First-principles data

## Ba₄ZnCd₃O₄S₄ (Cm)
PBEsol results
alloy formation enthalpy from the P63mc parent compounds BaCdOS and BaZnOS: 0.687 meV/atom